We ran DFT (PBEsol) on A15 trivanadium silicide [Pm$\bar{3}$n, #223] (using the V$_3$Co cell parameters) and found that its density of states within about 0.2 eV of the Fermi energy is 1.446 states/eV per atom.